Within r2SCAN on r2SCAN+rVV10 geometries, a surface W atom (bonded to 10 W, and to O and C of the adsorbate; 0.1 Å above the adsorbate-free surface's top heavy atom; one of 3 alike) beside the adsorbed product of the step Ni(CO)4 → Ni(CO)3* + CO* on uncovered (110) face of tungsten (coverage 0.88 per nm²) (remark: the product may have lower forms) is found to have a W Bader charge (ground state) of 0.35 e, a Bader charge on core-ionised W, counting the hole's positive charge of -0.22 e and a difference between the highest and lowest initial-state W 4f7/2 shifts of like atoms of 0.19 eV.